Crystal & Symmetry & System & Method & Remark & Result \\
\hline
CNRuTa & P4/mmm, #123 & - & PBE & - & DOS near E_F (about ±0.2 eV) 0.682 states/eV per atom; ⟨v_F⟩ 3.882 10⁵ m/s \\
CSnZr2 MAX phase & - & - & PBE & - & DOS near E_F (about ±0.2 eV) 0.412 states/eV per atom \\
Fe3NiO6 & R3, #146 & - & PBEsol & doubtful & DOS near E_F (about ±0.2 eV) 0.713 states/eV per atom; spin polarization near E_F -95.20 %; largest local spin magnetic moment μ_spin 1.060 Bohr magnetons \\
Hf2Si4VW & Pmmm, #47 & - & PBEsol & - & DOS near E_F (about ±0.2 eV) 0.723 states/eV per atom \\
AlFeLa2O6 & P4/mmm, #123 & - & SCAN & - & DOS near E_F (about ±0.2 eV) 0.231 states/eV per atom; spin polarization near E_F -55.25 % \\
Si6Ta2Ti & C222, #21 & - & PW91 & - & DOS near E_F (about ±0.2 eV) 0.244 states/eV per atom \\
GeNiPdSi & P4mm, #99 & - & rSCAN & - & DOS near E_F (about ±0.2 eV) 0.272 states/eV per atom; ⟨v_F⟩ 6.931 10⁵ m/s \\
PtW2 & Fm-3m, #225 & - & PBEsol+SOC & - & DOS near E_F (about ±0.2 eV) 1.279 states/eV per atom; ⟨v_F⟩ 3.889 10⁵ m/s \\
CaCdO2 & P4/mmm, #123 & - & PBEsol & - & DOS near E_F (about ±0.2 eV) 0.101 states/eV per atom \\
carborundum (SiC) & P63/mmc, #194 & -2% [11-20] uniaxial strain & PBEsol & - & DOS near E_F (about ±0.2 eV) 0.115 states/eV per atom \\
Fe2O6PbSn & P4/mmm, #123 & - & LDA & - & DOS near E_F (about ±0.2 eV) 0.527 states/eV per atom; spin polarization near E_F -21.52 %; largest local spin magnetic moment μ_spin 2.010 Bohr magnetons \\
Cl3PY2 & P4/mmm, #123 & (100) biaxial strain, ε = -1.5% & r2SCAN & - & DOS near E_F (about ±0.2 eV) 0.164 states/eV per atom \\